Calculated properties

We ran RPBE//r2SCAN+rVV10 on the reaction HF(g) → HF(surface, split or whole) on HF/hydroxylated Y2O3(111) (bixbyite, 4.1 HF per nm² adsorbed on a surface with 3.1 bridging OH per nm²) (simulation cell with a 1.94 nm² cross-section parallel to the surface) (remark: not checked against measurements) and found that its mean reaction energy (from zero up to this coverage) is -1.54 eV and its mean reaction energy (from 3.1 per nm² up to this coverage) is -1.45 eV.

When Mg substituting for In at the (110) antiphase boundary in indium monophosphide (space group F-43m, No. 216) (after a lateral shift from the ideal structure, charge state -1) is calculated with r²SCAN (remark: not checked against measurements; the reference site may not be converged), the segregation energy (on the site nearest the fault plane, negative if bound) is 0.485 eV and the segregation energy (on the lowest site near the fault, negative if bound) is -0.062 eV.

When N on O's site in amorphous In-Ga-Zn oxide (In:Ga:Zn = 4:1:1) (at an O site originally bonded to Ga at 2.00 Å, Zn at 2.07 Å, In at 2.27 Å, In at 2.30 Å, Fermi level at the conduction band minimum, against ½N2 and ½O2) is calculated with HSE06 (relaxed in HSE06) (remark: a learned potential made the glass; not checked against measurements, and a related check on crystals missed; one site in one model; includes a lasting rearrangement of the glass), the formation energy (charge 0) is 4.99 eV.

When Al(CH3)2Cl adspecies on the Al termination of CuAl2(001) (theta phase) is calculated with RPBE//rev-vdW-DF2 (remark: the same calculation in rev-vdW-DF2 missed its lab check on binding energies), the harmonic free energy of adsorption at 10 Pa (200 °C) is 0.74 eV, the harmonic free energy of adsorption at 10 Pa (300 °C) is 1.00 eV and the harmonic free energy of adsorption at 10 Pa (400 °C) is 1.26 eV.

We ran HSE on cation–anion codoped Pca2₁ HfO2 (Ta on 3.12% of cation sites, N on 1.56% of anion sites) (0 GPa, Hf31TaO63N quasirandom supercell, single configuration) (remark: not checked against measurements) and found that its calculated band gap (counting any defect levels) is 5.15 eV.

We ran r2SCAN ΔSCF on N on O's site in ZrSiO4 (space group I41/amd) (charge -1, atom: Si with 3 O at 1.64 to 1.65 Å and 1 N at 1.65 Å, 1.7 Å from the defect) (remark: such values missed their lab check; the frozen core may make Si's shifts 10 to 20% too large) and found that its core-level Si 2p binding-energy shift (relative to the perfect crystal) is -1.14 eV, its initial-state part of the Si 2p shift (relative to the perfect crystal) is -0.93 eV and its final-state (screening) part of the Si 2p shift (relative to the perfect crystal) is -0.21 eV.

When Si(GeH3)3-H + HF2⁻ (aqueous Si-H cleavage, SiGe cluster model) (3 extra explicit H2O, [etchant] = 1 M, associative pathway) is calculated with r2SCAN-D4/SMD//B3LYP-D4 (remark: this method missed its lab check; the change with temperature is unreliable), the log10 of the Eyring rate per bond in s⁻¹ (80 °C, 1 mol/L of etchant) is -0.4.

We ran r2SCAN with HSE06 band edges on interstitial P in cubic Sc2O3 (space group Ia-3) (in the growth that favours it most, with chemical potentials relative to the elements of 0 eV for P) (remark: a lower state may be missing; the guest may have taken a host atom's site; not checked against measurements) and found that its formation energy with Fermi level at valence band top (charge -3) is 18.48 eV.

When an O atom (bonded to 3 In and 1 Zn; 3.52 Å from the defect) at an O vacancy (charge +2; the missing O was bonded to 2 In and 1 Ga; nearest metals Ga at 2.1 Å, In at 2.4 Å, In at 2.8 Å, Ga at 3.5 Å and In at 3.8 Å) in amorphous InGaZnO4 quenched at 270 K/ps is calculated with LAK on r2SCAN geometries (remark: such values missed their lab check; a learned potential made the glass; includes a lasting rearrangement of the glass), the quadrupole coupling C_Q of ¹⁷O is -2.70 MHz.

We ran harmonic transition-state theory on optB88-vdW//rev-vdW-DF2 on the step NH3* + Cl* → NH2* + HCl* on Mo(110) with a preadsorbed Cl coverage of 5.3 nm⁻² (1.12 nm² of surface per periodic cell) (remark: the same calculation in rev-vdW-DF2 missed its lab check on clean surfaces' barriers; the layer rearranges into a higher form than its reference, and a lower one may exist; a lower minimum lies just before the saddle) and found that its log10 of the forward rate constant in s⁻¹ (200 °C, per site at unit coverages) is -2.6, its log10 of the forward rate constant in s⁻¹ (300 °C, per site at unit coverages) is 0.0 and its log10 of the forward rate constant in s⁻¹ (400 °C, per site at unit coverages) is 1.9.

When the reaction O-SiH3* + NH3 → O-SiH2(NH2)* + H2 (co-reactant's ligand exchange; following O-H* + SiH3(NiPr2) → O-SiH3* + HNiPr2; the grafted Si is bonded to one O of the surface) on α-cristobalite SiO2(101) with 4.9 single silanols per nm² (1.63 nm² cell) is calculated with RPBE//r2SCAN+rVV10 (remark: not checked against measurements), the adsorption energy before reaction (negative if bound) is -0.40 eV, the reaction energy (from the separated reactants to the separated products) is -0.59 eV, the reaction energy (from the separated reactants to the adsorbed products, before desorption) is -0.58 eV and the desorption energy of the gaseous product is -0.01 eV.

We ran ωB97M-V/SMD//B3LYP-D4 on the aqueous cleavage of the Si-O bond of Si(OH)2-O in the ring Si(OH)2O(Si(OH)2O)2 (a cluster model of strained SiO2) by water (helped by H3PO4) (microsolvated by 3 extra waters, 1 mol/L etchant, direct reaction without forming an adduct, not the most favorable path found) (remark: this method missed its lab check) and found that its Gibbs energy barrier at 25 °C (largest rise from the reactants or any minimum reached first) is 86.3 kJ/mol.

We ran r2SCAN on HSE06 geometries on the (F_N–v_Ga) defect complex in gallium mononitride (charge 0, spin 1/2, about C1 symmetry, nucleus: N with 4 Ga at 1.94 to 1.96 Å, 2.98 Å from the atom with the most spin) and found that its quadrupole coupling eQVzz/h of ¹⁴N is 0.07 MHz and its net spin on the atom (in its Voronoi cell) is 0.035 electrons.

When K_i in β-trisilicon tetranitride (space group P6_3/m, No. 176) (at the global minimum of its migration energy profile) is calculated with HSE (remark: not checked against measurements), the relaxation volume (charge +1, Fermi level at the valence band top) is 5.5 Å³ and the relaxation volume (charge +1, Fermi level at the conduction band bottom) is 7.8 Å³.

We ran harmonic transition-state theory on RPBE//rev-vdW-DF2 on dissociation of adsorbed CH2C into CHC* and H* on Si-terminated CoSi2(111) and found that its log10 of the forward rate constant in s⁻¹ (200 °C) is -0.8, its log10 of the forward rate constant in s⁻¹ (300 °C) is 1.4, its log10 of the forward rate constant in s⁻¹ (400 °C) is 3.0 and its log10 of the backward rate constant in s⁻¹ (300 °C, per site at unit coverages) is 3.2.

We ran PBEsol on HSE06 geometries on the (O_i–O_i) defect complex in corundum (aluminum(III) oxide) (charge -1, spin 1/2, about C1 symmetry, nucleus: O with 3 Al at 1.85 to 1.91 Å and 1 O at 1.90 Å, part of the defect and with the most spin) (remark: this charge is never the stable one) and found that its isotropic ¹⁷O hyperfine coupling a is -28.4 MHz, its axial ¹⁷O hyperfine coupling b (A∥ = a + 2b) is -75.2 MHz, its quadrupole coupling eQVzz/h of ¹⁷O is -6.19 MHz and its net spin on the atom (in its Voronoi cell) is 0.436 electrons.